Calculated properties

orthorhombic CdGeP₂ (#33), gap: HSE06, wavelength: 589, thickness: 500 by r²SCAN+D4 with independent particles and HSE06's gap, where absorption reaches 1 per μm -> photon energy at which absorption reaches 1 per μm 2.06 eV
orthorhombic ClI₄InSn₂ (#42), gap: HSE06, wavelength: 589, thickness: 500 by r²SCAN+rVV10 with independent particles and HSE06's gap, where absorption reaches 1 per μm (remark: by direct transitions alone, 0.42 eV above the indirect gap) -> photon energy at which absorption reaches 1 per μm 2.33 eV
orthorhombic H₂O₂Pb (#33), gap: HSE06, wavelength: 589, thickness: 500 by r²SCAN+rVV10 with independent particles and HSE06's gap, where absorption reaches 1 per μm (remark: by direct transitions alone, 0.03 eV above the indirect gap) -> photon energy at which absorption reaches 1 per μm 4.77 eV
rhombohedral Na₄P₂Sr (#166), gap: HSE06, wavelength: 589, thickness: 500 by r²SCAN with independent particles and HSE06's gap, where absorption reaches 1 per μm -> photon energy at which absorption reaches 1 per μm 1.64 eV
monoclinic Br₆MgPbRb₂ (#12), gap: HSE06, wavelength: 589, thickness: 500 by r²SCAN with independent particles and HSE06's gap, where absorption reaches 1 per μm -> photon energy at which absorption reaches 1 per μm 4.18 eV
Tl2MgO4 (P4122), gap: HSE06, wavelength: 808, thickness: 500 by r²SCAN with independent particles and HSE06's gap, where absorption reaches 1 per μm (remark: 0.53 eV above the gap) -> photon energy at which absorption reaches 1 per μm 1.63 eV
rhombohedral AgF₆GaTl₂ (#148), gap: HSE06, wavelength: 589, thickness: 500 by r²SCAN+rVV10 with independent particles and HSE06's gap, where absorption reaches 1 per μm -> photon energy at which absorption reaches 1 per μm 5.37 eV
Na3Mn2O5 (P-1), gap: HSE06, wavelength: 589, thickness: 500 by r²SCAN+U with independent particles and HSE06's gap, where absorption reaches 1 per μm -> photon energy at which absorption reaches 1 per μm 2.71 eV